Calculations on Fe₄Pt₅ (I4/mmm) with PBEsol+DMFT yield a calculated band gap Eg of 0.0 eV.
Calculations on RbKMgGeO₄ (I-4) with optPBE-vdW yield a C33 of 56.23 GPa, a C44 of 24.15 GPa, a highest phonon frequency at q = 0 for the cell used in the calculation of 750.1 cm^-1, a mixing energy relative to K₂MgGeO₄ and Rb₂MgGeO₄ in the I-4 structure of 11.05 meV/atom, a Poisson's ratio (Hill) of 0.329 and a polycrystalline longitudinal sound velocity of 4.930 km s⁻¹.
Calculations on TaNb₂Au₃ (P4/mmm) (on the lattice of TaNb2Rh3) with vdW-DF-cx yield a D(E) averaged from about 0.2 eV below to about 0.2 eV above EF of 0.623 states/eV per atom.
With PET-OMAD-S (machine-learned potential), we obtain for Ta3TiW4 (P4/mmm) (remark: without LO-TO splitting) an ω_max(Γ) of 266 cm^-1.